Simulation summary

Crystal & Symmetry & Functional & Result \\
\hline
orthorhombic LuO(IO3) & Pca2_1, orthorhombic & r²SCAN+rVV10 & average Bader charge of Lu 2.23 e; average Bader charge of I 2.73 e; average Bader charge of O -1.24 e \\
Gd2Ir2Cu & Immm & r2SCAN & average Bader charge of Gd 1.51 e; average Bader charge of Ir -1.43 e; average Bader charge of Cu -0.16 e \\
orthorhombic Ba2Ti2O5 & Imma, orthorhombic & r²SCAN+U & average Bader charge of Ba 1.50 e; average Bader charge of Ti 1.93 e; average Bader charge of O -1.38 e \\
RbPuSe4 & P4/nbm & r²SCAN+rVV10 & average Bader charge of Rb 0.81 e; average Bader charge of Pu 1.71 e; average Bader charge of Se -0.63 e \\
CsLaS2 & R-3m & r²SCAN+rVV10 & average Bader charge of Cs 0.79 e; average Bader charge of La 1.93 e; average Bader charge of S -1.36 e \\
rhombohedral Li3SmTe3 & R-3, rhombohedral & r²SCAN+rVV10 & average Bader charge of Li 0.88 e; average Bader charge of Sm 1.78 e; average Bader charge of Te -1.47 e \\
monoclinic SiO2 & C2/m, monoclinic & r2SCAN & average Bader charge of Si 3.37 e; average Bader charge of O -1.69 e \\
CsPdSe & C2/m & r²SCAN+rVV10 & average Bader charge of Cs 0.76 e; average Bader charge of Pd -0.08 e; average Bader charge of Se -0.68 e \\
monoclinic TbMoO4Cl & C2/m, monoclinic & r2SCAN & average Bader charge of Tb 2.27 e; average Bader charge of Mo 2.77 e; average Bader charge of O -1.08 e; average Bader charge of Cl -0.74 e \\
orthorhombic BaLa4Sb5 & Immm, orthorhombic & r²SCAN+rVV10 & average Bader charge of Ba 1.26 e; average Bader charge of La 1.60 e; average Bader charge of Sb -1.53 e \\
triclinic C20H28Br2N8 & P-1, triclinic & r²SCAN+rVV10 & average Bader charge of C 0.14 e; average Bader charge of H 0.04 e; average Bader charge of N -0.43 e; average Bader charge of Br -0.19 e \\
cubic AlCr2Te4 & Fd-3m, cubic & r²SCAN+rVV10 & average Bader charge of Al 1.89 e; average Bader charge of Cr 1.00 e; average Bader charge of Te -0.97 e \\
orthorhombic Ti4Ir3Pd & Pmma, orthorhombic & r2SCAN & average Bader charge of Ti 1.50 e; average Bader charge of Ir -1.65 e; average Bader charge of Pd -1.04 e \\
orthorhombic Zr2Mn2In & Cmmm, orthorhombic & r2SCAN & average Bader charge of Zr 0.96 e; average Bader charge of Mn -0.51 e; average Bader charge of In -0.90 e \\
rhombohedral PbAc2I2 & R-3m, rhombohedral & r²SCAN+rVV10 & average Bader charge of Pb -2.06 e; average Bader charge of Ac 1.78 e; average Bader charge of I -0.75 e \\
hexagonal YAuZn4 & P-6m2, hexagonal & r2SCAN & average Bader charge of Y 1.71 e; average Bader charge of Au -1.23 e; average Bader charge of Zn -0.12 e \\
monoclinic CsCoF6 & C2/m, monoclinic & r²SCAN+U & average Bader charge of Cs 0.97 e; average Bader charge of Co 2.13 e; average Bader charge of F -0.52 e \\
Mg3Au4Zn2 & C2/m & r2SCAN & average Bader charge of Mg 1.60 e; average Bader charge of Au -1.30 e; average Bader charge of Zn 0.20 e \\
orthorhombic Lu2Te3 & Fddd, orthorhombic & r²SCAN+rVV10 & average Bader charge of Lu 1.80 e; average Bader charge of Te -1.20 e \\
rhombohedral CaAg9Sn2 & R-3m, rhombohedral & r2SCAN & average Bader charge of Ca 1.47 e; average Bader charge of Ag -0.19 e; average Bader charge of Sn 0.13 e \\
monoclinic Ag2In3Sn4 & C2/m, monoclinic & r2SCAN & average Bader charge of Ag -0.34 e; average Bader charge of In 0.26 e; average Bader charge of Sn -0.03 e \\
orthorhombic Mg3In2Sn & Cmmm, orthorhombic & r2SCAN & average Bader charge of Mg 1.44 e; average Bader charge of In -1.28 e; average Bader charge of Sn -1.76 e \\
rhombohedral Y3Ni8Sn & R3m, rhombohedral & r2SCAN & average Bader charge of Y 1.53 e; average Bader charge of Ni -0.57 e; average Bader charge of Sn -0.02 e \\
tetragonal ZrPt9Sn2 & P4/mmm, tetragonal & r2SCAN & average Bader charge of Zr 1.97 e; average Bader charge of Pt -0.49 e; average Bader charge of Sn 1.22 e \\
orthorhombic Pa3WN7 & C222_1, orthorhombic & r2SCAN & average Bader charge of Pa 2.64 e; average Bader charge of W 2.65 e; average Bader charge of N -1.51 e \\
hexagonal Ba2Ca3Al3Ge4 & P-62m, hexagonal & r2SCAN & average Bader charge of Ba 1.20 e; average Bader charge of Ca 1.36 e; average Bader charge of Al 0.81 e; average Bader charge of Ge -2.22 e \\
rhombohedral BaRh12B6 & R-3m, rhombohedral & r2SCAN & average Bader charge of Ba 1.32 e; average Bader charge of Rh -0.12 e; average Bader charge of B 0.02 e \\
Zr6Ru5Ir & Immm & r2SCAN & average Bader charge of Zr 1.58 e; average Bader charge of Ru -1.50 e; average Bader charge of Ir -2.00 e \\
KVO2F2 & P21/m & r2SCAN & average Bader charge of K 0.91 e; average Bader charge of V 2.40 e; average Bader charge of O -0.94 e; average Bader charge of F -0.71 e \\
Pr2(CO3)3 & I213 & r2SCAN & average Bader charge of Pr 2.36 e; average Bader charge of C 2.38 e; average Bader charge of O -1.32 e \\
cubic Ac2Sn2O7 & Fd-3m, cubic & r2SCAN & average Bader charge of Ac 2.28 e; average Bader charge of Sn 2.55 e; average Bader charge of O -1.38 e \\
hexagonal Hf5Nb & P-62m, hexagonal & r2SCAN & average Bader charge of Hf 0.23 e; average Bader charge of Nb -1.14 e \\